First-principles data

M-type LuTaO₄ (C2/c, No. 15) by PET-OMAD-S (machine-learned potential) → GH 63.88 GPa, E_VRH 166.1 GPa, polycrystalline Poisson's ratio ν (Hill average) 0.300, longitudinal acoustic velocity (polycrystalline average) 4.765 km/s, transverse acoustic velocity vT in polycrystalline form 2.547 km/s, Debye temperature from elastic wave velocities 372.0 K
rhombohedral Cd₃Mg₂S₄Te (R3m, No. 160) by PET-OMat-S+D3(BJ) (machine-learned potential) → GH 15.44 GPa, E_VRH 42.21 GPa, elastic constant C11 78.28 GPa, elastic constant C12 41.47 GPa, elastic constant C13 37.57 GPa, elastic constant C33 84.99 GPa